Simulation summary

## Si3Ge:B (P-4m2, [B] = 7.5×10²⁰ cm⁻³, 6.25% of Ge sites), long-range-ordered alloy, regularly spaced neutral dopants, constrained to the pristine r2SCAN cell, no SO coupling
LAK on r2SCAN geometries results
remark: not checked against measurements
energy of the conduction valley at 0.33 of the way from Γ to Z relative to the band edge (undoped host): 0.156 eV
change on doping in the energy of the conduction valley at 0.33 of the way from Γ to Z relative to the band edge: -0.019 eV

## Si3Ge (P-4m2) with N on 2.08% of the Si sites (7.5×10²⁰ cm⁻³), ordered alloy, periodic array of neutral dopants, site beside 4 Si, at the undoped r2SCAN lattice, site symmetry m, no spin-orbit coupling
r2SCAN meta-GGA results
remark: not checked against measurements
energy of the conduction valley at 0.33 of the way from Γ to Z relative to the band edge (undoped host): 0.189 eV

## Si3Ge:Sn (P-4m2, [Sn] = 7.5×10²⁰ cm⁻³, 2.08% of Si sites), ordered alloy, periodic array of neutral dopants, site beside 2 Si and 2 Ge, at the undoped r2SCAN lattice, site symmetry mm2, no spin-orbit coupling
LAK on r2SCAN geometries results
remark: not checked against measurements; another form is close in energy, and other methods may prefer it
energy of the conduction valley at 0.33 of the way from Γ to Z relative to the band edge (undoped host): 0.156 eV
change on doping in the energy of the conduction valley at 0.33 of the way from Γ to Z relative to the band edge: -0.001 eV

## Si3Ge:Ga (P-4m2, [Ga] = 7.5×10²⁰ cm⁻³, 6.25% of Ge sites), long-range-ordered alloy, regularly spaced neutral dopants, constrained to the pristine r2SCAN cell, no SO coupling
HSE06 on r2SCAN geometries results
remark: not checked against measurements
energy of the conduction valley at 0.33 of the way from Γ to Z relative to the band edge (undoped host): 0.179 eV
change on doping in the energy of the conduction valley at 0.33 of the way from Γ to Z relative to the band edge: -0.014 eV

## Si3Ge:Sn (P-4m2, [Sn] = 2.5×10²⁰ cm⁻³, 2.08% of Ge sites), long-range-ordered alloy, regularly spaced neutral dopants, constrained to the pristine r2SCAN cell, no SO coupling
r2SCAN meta-GGA results
remark: not checked against measurements
energy of the conduction valley at 0.33 of the way from Γ to Z relative to the band edge (undoped host): 0.189 eV
change on doping in the energy of the conduction valley at 0.33 of the way from Γ to Z relative to the band edge: 0.001 eV

## Si3Ge:B (P-4m2, [B] = 1.9×10²⁰ cm⁻³, 1.56% of Ge sites), long-range-ordered alloy, regularly spaced neutral dopants, constrained to the pristine r2SCAN cell, no SO coupling
LAK on r2SCAN geometries results
remark: not checked against measurements
energy of the conduction valley at 0.33 of the way from Γ to Z relative to the band edge (undoped host): 0.156 eV
change on doping in the energy of the conduction valley at 0.33 of the way from Γ to Z relative to the band edge: -0.005 eV

## Si3Ge (P-4m2) with N on 4.17% of the Si sites (1.5×10²¹ cm⁻³), ordered alloy, periodic array of neutral dopants, site beside 4 Si, at the undoped r2SCAN lattice, site symmetry m, no spin-orbit coupling
HSE06 on r2SCAN geometries results
remark: not checked against measurements; another form is close in energy, and other methods may prefer it
energy of the conduction valley at 0.33 of the way from Γ to Z relative to the band edge (undoped host): 0.180 eV
change on doping in the energy of the conduction valley at 0.33 of the way from Γ to Z relative to the band edge: -0.015 eV

## Si3Ge (P-4m2) with Al on 2.08% of the Si sites (7.5×10²⁰ cm⁻³), ordered alloy, periodic array of neutral dopants, site beside 2 Si and 2 Ge, at the undoped r2SCAN lattice, site symmetry mm2, no spin-orbit coupling
r2SCAN meta-GGA results
remark: not checked against measurements; another form is close in energy, and other methods may prefer it
energy of the conduction valley at 0.33 of the way from Γ to Z relative to the band edge (undoped host): 0.189 eV
change on doping in the energy of the conduction valley at 0.33 of the way from Γ to Z relative to the band edge: 0.002 eV

## C-doped Si3Ge (P-4m2, 1.5×10²¹ cm⁻³, 4.17% of Si sites substituted), ordered alloy, periodic array of neutral dopants, site beside 4 Si, at the undoped r2SCAN lattice, site symmetry -42m, no spin-orbit coupling
LAK on r2SCAN geometries results
remark: not checked against measurements; another form is close in energy, and other methods may prefer it
energy of the conduction valley at 0.33 of the way from Γ to Z relative to the band edge (undoped host): 0.156 eV
change on doping in the energy of the conduction valley at 0.33 of the way from Γ to Z relative to the band edge: 0.051 eV

## Si3Ge:As (P-4m2, [As] = 1.9×10²⁰ cm⁻³, 1.56% of Ge sites), long-range-ordered alloy, regularly spaced neutral dopants, constrained to the pristine r2SCAN cell, no SO coupling
TASK on r2SCAN geometries results
remark: not checked against measurements
energy of the conduction valley at 0.33 of the way from Γ to Z relative to the band edge (undoped host): 0.254 eV
change on doping in the energy of the conduction valley at 0.33 of the way from Γ to Z relative to the band edge: 0.022 eV

## Si3Ge (P-4m2) doped to a level of 3.8×10²⁰/cm³ by replacing 3.12% of its Ge with P, long-range-ordered alloy, regularly spaced neutral dopants, constrained to the pristine r2SCAN cell, no SO coupling
TASK on r2SCAN geometries results
remark: not checked against measurements
energy of the conduction valley at 0.33 of the way from Γ to Z relative to the band edge (undoped host): 0.254 eV
change on doping in the energy of the conduction valley at 0.33 of the way from Γ to Z relative to the band edge: 0.028 eV

## Si3Ge:N (P-4m2, [N] = 7.5×10²⁰ cm⁻³, 6.25% of Ge sites), ordered alloy, periodic array of neutral dopants, at the undoped r2SCAN lattice, site symmetry m, no spin-orbit coupling
LAK on r2SCAN geometries results
remark: not checked against measurements; another form is close in energy, and other methods may prefer it
energy of the conduction valley at 0.33 of the way from Γ to Z relative to the band edge (undoped host): 0.156 eV
change on doping in the energy of the conduction valley at 0.33 of the way from Γ to Z relative to the band edge: -0.030 eV

## Sb-doped Si3Ge (P-4m2, 1.5×10²¹ cm⁻³, 12.5% of Ge sites substituted), long-range-ordered alloy, regularly spaced neutral dopants, constrained to the pristine r2SCAN cell, no SO coupling
HSE06 on r2SCAN geometries results
remark: not checked against measurements
energy of the conduction valley at 0.33 of the way from Γ to Z relative to the band edge (undoped host): 0.180 eV
change on doping in the energy of the conduction valley at 0.33 of the way from Γ to Z relative to the band edge: 0.132 eV

## Si3Ge:Sb (P-4m2, [Sb] = 2.5×10²⁰ cm⁻³, 0.694% of Si sites), ordered alloy, periodic array of neutral dopants, site beside 2 Si and 2 Ge, at the undoped r2SCAN lattice, site symmetry mm2, no spin-orbit coupling
r2SCAN meta-GGA results
remark: not checked against measurements; another form is close in energy, and other methods may prefer it
energy of the conduction valley at 0.33 of the way from Γ to Z relative to the band edge (undoped host): 0.189 eV
change on doping in the energy of the conduction valley at 0.33 of the way from Γ to Z relative to the band edge: 0.000 eV

## Si3Ge:Al (P-4m2, [Al] = 2.5×10²⁰ cm⁻³, 0.694% of Si sites), ordered alloy, periodic array of neutral dopants, site beside 2 Si and 2 Ge, at the undoped r2SCAN lattice, site symmetry mm2, no spin-orbit coupling
TASK on r2SCAN geometries results
remark: not checked against measurements; another form is close in energy, and other methods may prefer it
energy of the conduction valley at 0.33 of the way from Γ to Z relative to the band edge (undoped host): 0.254 eV
change on doping in the energy of the conduction valley at 0.33 of the way from Γ to Z relative to the band edge: -0.003 eV

## Si3Ge (P-4m2) with In on 4.17% of the Si sites (1.5×10²¹ cm⁻³), ordered alloy, periodic array of neutral dopants, site beside 2 Si and 2 Ge, at the undoped r2SCAN lattice, site symmetry mm2, no spin-orbit coupling
HSE06 on r2SCAN geometries results
remark: not checked against measurements; another form is close in energy, and other methods may prefer it
energy of the conduction valley at 0.33 of the way from Γ to Z relative to the band edge (undoped host): 0.180 eV
change on doping in the energy of the conduction valley at 0.33 of the way from Γ to Z relative to the band edge: 0.022 eV